Task: estimate the r2SCAN result for the (112) surface of Zr2Co2Zn (Immm).
Answer: surface energy 1.86 J/m2

Q: What does r2SCAN give for a (001)-oriented surface of alpha-BaCu4S3?
A: The surface energy is 0.52 J/m2.

Task: estimate the r2SCAN result for a (100)-oriented surface of G-phase Ti6Ni7Al16 (NSP calculation).
Answer: surface energy 2.12 J/m2

Task: estimate the r2SCAN result for a (130)-oriented surface of Y3C2 (C2/m, monoclinic).
Answer: surface energy 1.17 J/m2

Q: What does PBEsol give for the (11-20) surface of C14 TiZn2 (P63/mmc)?
A: The surface energy is 1.81 J/m2.

Task: estimate the r2SCAN result for a (10-14)-oriented surface of BaHf(BO3)2 (R-3c, rhombohedral).
Answer: surface energy 0.78 J/m2

Task: estimate the r2SCAN result for the (105) surface of Mg5Se4S (Immm).
Answer: surface energy 0.40 J/m2

Task: estimate the r2SCAN result for a (10-10)-oriented surface of Ir3Zn2Si (P-3m1, trigonal).
Answer: surface energy 2.10 J/m2

Task: estimate the r2SCAN result for a (10-1)-oriented surface of Cu2Al6O5(BO3)4 (Cm, monoclinic).
Answer: surface energy 0.96 J/m2

Task: estimate the r2SCAN result for a (131)-oriented surface of NbMo5 (Cmmm, orthorhombic).
Answer: surface energy 2.96 J/m2

Task: estimate the r2SCAN result for a (10-11)-oriented surface of Ca3AsP2 (P-62m, hexagonal).
Answer: surface energy 0.87 J/m2

Q: What does r2SCAN give for the (001) surface of Zr4MoZn3 (P4/mmm)?
A: The surface energy is 1.59 J/m2.

Q: What does r2SCAN give for a (211)-oriented surface of Pd4Au4Cd (I4/mmm, tetragonal)?
A: The surface energy is 1.35 J/m2.

Q: What does r2SCAN give for the (0001) surface of LaHf3N4 (R-3m)?
A: The surface energy is 1.64 J/m2.

Q: What does r2SCAN+rVV10 give for a (100)-oriented surface of AgCuSe2 (C2/m, monoclinic)?
A: The surface energy is 0.41 J/m2.

Q: What does r2SCAN give for the (132) surface of Cd2ZnS3 (Imm2)?
A: The surface energy is 0.48 J/m2.

Q: What does r2SCAN give for a (103)-oriented surface of chalcopyrite ZnGeSb2 (I-42d, tetragonal)?
A: The surface energy is 0.65 J/m2.

Q: What does r2SCAN give for a (331)-oriented surface of Rh7Pt (Fm-3m, cubic)?
A: The surface energy is 2.47 J/m2.

Q: What does r2SCAN give for a (001)-oriented surface of Y2Ru (Pnma, orthorhombic)?
A: The surface energy is 0.99 J/m2.

Q: What does r2SCAN give for a (102)-oriented surface of Ag2F5 (P-1, triclinic)?
A: The surface energy is 0.37 J/m2.

Q: What does r2SCAN give for the (100) surface of TiMoN2 (P4/mmm) (remark: perhaps lowered by a distortion)?
A: The surface energy is 1.69 J/m2.

Task: estimate the r2SCAN result for a (0001)-oriented surface of MgAs2O6 (P-31m, trigonal).
Answer: surface energy 1.07 J/m2

Q: What does r2SCAN give for a (001)-oriented surface of Ca3RuO6 (P21/c, monoclinic)?
A: The surface energy is 1.01 J/m2.

Task: estimate the r2SCAN result for a (001)-oriented surface of EuSnI4 (P21, monoclinic).
Answer: surface energy 0.08 J/m2